* aqueous cleavage of the Si-B bond of SiH2(OH)-BH3⁻ (a cluster model of boron-doped silicon) by HF2⁻ with NH4⁺, with 3 extra waters treated explicitly, 1 mol L⁻¹ preassembled etchant, direct pathway involving no adduct: r2SCAN-D4/SMD//B3LYP-D4 (remark: this method missed its lab check; no saddle was found, so a constrained structure stands in for it) Gibbs energy of the second transition state relative to the separated reactants, Si–F forms and Si–B breaks, 25 °C 43.7 kJ mol⁻¹
* (110)-oriented α-PdCl2, reaction Pd* + Cl* + HNMe2(g) → Pd(NMe2)* + HCl(g) at a top Pd atom (originally bonded to 4 Cl), 1.55 nm² surface cell: r2SCAN+rVV10 (remark: not checked against measurements) ΔE_uptake of the ligand -0.10 eV
* tetragonal zirconium trialuminide (I4/mmm, no. 139), freestanding [100]-oriented nanowire, 0.94 nm in diameter,, D0_23, 16-atom axial repeat (Al12Zr4): PBEsol on rescaled r2SCAN geometries (remark: this method missed its lab check on elements' work functions) Φ 3.80 eV
* gas-phase DEA of Pd(NH2)(hfac) releasing the hfac⁻ anion and neutral Pd(NH2), hfac: hexafluoroacetylacetonato: B2GP-PLYP-D3(BJ)//ωB97X-D3(BJ) (remark: not checked against measurements) thermochemical threshold at 0 K -0.72 eV
* tetragonal P4mm PbZr0.5Ti0.5O3(001) slab between two Ni-terminated NiAl(001) contacts held at the same potential, 17 cation planes thick, ending in PbO, ordered alloy, CsCl-type NiAl strained to fit the film, abrupt single-domain model: r2SCAN+rVV10 (remark: this method missed its lab check; includes any change in the interface's bonding) change in electron Schottky barrier height on polarization reversal (P away from minus toward the electrode) 0.72 eV, eff. screening length 0.041 Å
* Ge(100) slab with I surface coverage of 1.6 atoms per square nanometre, built from the bare p(2×2) surface with buckled dimers, 1.28 nm² surface cell: HSE06//r2SCAN+rVV10 (remark: r2SCAN+rVV10 missed its lab check on level shifts) valence band maximum of the slab's upper half relative to vacuum -5.51 eV, lowest unoccupied eigenvalue of the upper half of the slab, aligned to the vacuum level -4.67 eV
* interstitial O atom near the interface of a HfO2 layer on Ge(001), 1.1 Å into the Ge from interface 1, the upper (001) face of Ge against HfO2, bonded to 2 Ge at charge +2, bonded to 1 Ge + 1 Hf at charge -2: HSE06 (remark: one site in one model) total spin magnetization in charge state 0 0.00 Bohr magnetons, O–Ge bond length, the shortest bond of the O atom, in charge state 0 1.758 Å, IAO partial charge on O (charge state 0) -0.83 e
* the gas-phase abstraction TaCl5 + GeH3 → TaCl4 + GeH3Cl: CCSD(T)//ωB97X-D3(BJ) (remark: the same calculation in ωB97M-V missed its lab check on transition metals' reaction enthalpies; strong spin-orbit coupling is left out) ΔH_rxn at 298 K -54.8 kJ mol⁻¹
* metathesis reaction Pt(CH3)2(CO)2 + SiCl(CH3)3 → Pt(CH3)Cl(CO)2 + Si(CH3)4 in the gas phase: transition-state theory with Eckart tunneling on ωB97M-V//ωB97X-D3(BJ) (remark: not checked against measurements) high-pressure-limit log₁₀(reaction efficiency per collision) at 100 °C -34.3, high-pressure-limit log₁₀(reaction efficiency per collision) at 200 °C -28.4, high-pressure-limit log₁₀(reaction efficiency per collision) at 300 °C -24.6, high-pressure-limit log₁₀(reaction efficiency per collision) at 400 °C -21.8
* gaseous Hf(OMe)4(OMe2), name: (dimethyl ether)tetramethoxohafnium: G0W0@ωB97X-D3(BJ)//ωB97X-D3(BJ) (remark: not checked against measurements) EB of occupied level 7 (numbered from the HOMO, degenerate levels grouped) 14.4 eV, EB of occupied level 8 (numbered from the HOMO, degenerate levels grouped) 14.5 eV, EB of occupied level 9 (numbered from the HOMO, degenerate levels grouped) 14.7 eV, EB of occupied level 10 (numbered from the HOMO, degenerate levels grouped) 14.8 eV, EB of occupied level 11 (numbered from the HOMO, degenerate levels grouped) 15.0 eV, EB of occupied level 12 (numbered from the HOMO, degenerate levels grouped) 15.2 eV
* metal-ferroelectric-metal stack of (001)-oriented P4mm PbTiO3 and Al(001) electrodes at zero bias, 16 cation planes thick, ending in TiO2 below and PbO above, fcc Al strained to fit the film, abrupt single-domain model, polarized away from the top interface, at the interface that the polarization points toward: r2SCAN+rVV10 (remark: not checked against measurements; an electrode reconstructed) interfacial O–Al contact density (O in the film, Al in the electrode) 13.3 per nm², shortest contact distance between film O and electrode Al atoms 1.97 Å, mean contact distance d(O_film–Al_electrode) 1.98 Å, interfacial Ti–Al contact density (Ti in the film, Al in the electrode) 26.6 per nm², shortest contact distance between film Ti and electrode Al atoms 2.77 Å, mean contact distance d(Ti_film–Al_electrode) 2.78 Å
* the reaction SiN(CH3)2* + H* → HN(CH3)2* + Si* on Si-terminated HfSi(210) (axes b < c < a): harmonic transition-state theory on r2SCAN+rVV10//rev-vdW-DF2 (remark: the same calculation in rev-vdW-DF2 missed its lab check on barriers) log10 of the forward rate constant in site⁻¹ s⁻¹ at 200 °C and unit coverages -3.6, log10 of the forward rate constant in site⁻¹ s⁻¹ at 300 °C and unit coverages -0.6, log10 of the forward rate constant in site⁻¹ s⁻¹ at 400 °C and unit coverages 1.5, log10 of the site-normalized backward rate constant in s⁻¹ at unit coverages, 300 °C -1.9
* rearranged form of hydroxylated hexagonal La2O3(0001), with OH, after adsorbing 6.7 HCl per nm², removal of one surface atom as H2O(g), 1.20 nm² cell: rev-vdW-DF2//r2SCAN+rVV10 (remark: not checked against measurements; a rebuilt layer, which a real surface needn't reach; an upper bound) minimum removal energy over the sites sampled, any ligands coming from the surface 1.65 eV
* gas-phase reaction NiCp(NO) → NiCp + NO: a collision-limit estimate on CCSD(T)//PBE0-D3(BJ) with Lindemann falloff (remark: not checked against measurements; the program warned about an electronic state) decadic logarithm of the maximum rate coefficient in s⁻¹ at 300 °C in 100 Pa of N2 -10.8
* gaseous Ba2(C9H19N4)4 (C9H19N4 has SMILES CC(=CC(C)=NN(C)C)[N-]N(C)C), derived from the crystal (space group P-1, 1 formula unit per primitive cell): rev-vdW-DF2 dipole moment 0.00 D, lowest harmonic vibrational frequency 15 cm-1, ⟨Ba–N⟩ 2.900 Å, ⟨Ba–C⟩ 3.127 Å, mean Ba···Ba distance of bridged pairs 4.118 Å
* Ni(111) (clean surface), ordered monolayer of the phosphonic acid C18H39O3P (R-PO(OH)2 → RPO3* + H2, R = octadecyl), packing density 3.85 molecules/nm², 1 per supercell: BEEF-vdW on rev-vdW-DF2 geometries (remark: not checked against measurements) reaction energy per molecule relative to the uncoated surface and gas-phase molecules (negative = favorable) -1.15 eV, work function of the surface without the monolayer 5.28 eV